Computed values

According to PET-MAD-S 1.6 (machine-learned potential), TaNbC₂ (C2/m) has a K_0 of 234 GPa.